InAlO3 [C2/m], (100) surface, 12.6 Å film
functional: DFT-PBE
remark: doubtful: it includes the strain energy of another functional's geometry
specific surface energy: 0.37 J/m2

(11-20) trigonal InGaAlAs3 surface [P3m1, #156], 8.2 Å film
functional: MS2
theoretical Eg: 1.26 eV

Mo3WGe4Si4 [I4mm]
functional: PET-OMat-S (machine-learned potential)
volume per atom: 14.5 Å3/atom

rock-salt ScP [Fm-3m], (001) surface, 15.9 Å film
functional: DFT-r2SCAN
work function φ: 4.51 eV